Calculated properties

We ran r2SCAN+rVV10 on atomic Cl adsorbed on bare CoSi2(111), ending in a Si-Co-Si trilayer (adsorbate density 0.91 nm^-2) and found that its shortest bond length between an Cl atom of the adsorbate and an Co atom of the surface is 2.39 Å and its shortest bond length between an Cl atom of the adsorbate and an Si atom of the surface is 2.16 Å.